Calculated properties

compound, method, remark, result
zircon-type YVO4(100) on an orthorhombic Ba2ZnAs2(010) substrate, r2SCAN+rVV10 with HSE06 band edges, -, valence band offset (YVO4 relative to Ba2ZnAs2) -3.92 eV; conduction band offset (YVO4 relative to Ba2ZnAs2) -0.585 eV
Pm-3m BaZrO3(100) on I-4 ZnGa2Te4(100), r2SCAN+rVV10 with HSE06 band edges, -, valence band offset (BaZrO3 relative to ZnGa2Te4) -0.223 eV; conduction band offset (BaZrO3 relative to ZnGa2Te4) 2.92 eV
P63/mmc Ti(10-11) on Fm-3m KH(100), r2SCAN+rVV10 with HSE06 band edges, this method failed a lab check: a barrier's change between two metals on one substrate, barrier height Φ_Bn 0.764 eV; barrier height Φ_Bp 3.74 eV
1T-PdTe2(0001)/tetragonal CdGeAs2(110), r2SCAN+rVV10, this method failed a lab check: work of separation, work of separation 0.503 J m-2
Si0.46875Ge0.53125/Si0.15625Ge0.84375 heterojunction (substrate: Si(110)), HSE06 with spin–orbit coupling, -, conduction band offset (Si0.15625Ge0.84375 relative to Si0.46875Ge0.53125) 0.0240 eV; valence band offset (Si0.46875Ge0.53125 relative to Si0.15625Ge0.84375) -0.325 eV; calculated bandgap of Si0.46875Ge0.53125 0.663 eV; calculated bandgap of Si0.15625Ge0.84375 0.362 eV
Al0.1875Ga0.8125As/AlAs0.25P0.75 heterojunction (substrate: AlAs0.25P0.75(001)), HSE06 with spin–orbit coupling, -, conduction band offset (AlAs0.25P0.75 relative to Al0.1875Ga0.8125As) -0.514 eV; valence band offset (Al0.1875Ga0.8125As relative to AlAs0.25P0.75) 0.967 eV; calculated bandgap of Al0.1875Ga0.8125As 1.66 eV; calculated bandgap of AlAs0.25P0.75 2.11 eV
cubic BaMoO3(100)/X1-La2SiO5(10-1), r2SCAN+rVV10, this method failed a lab check: work of separation, work of separation 1.40 J m-2
2L-Bi2Te2S, r2SCAN+rVV10, this method failed a lab check: work of separation, work of separation 0.289 J m-2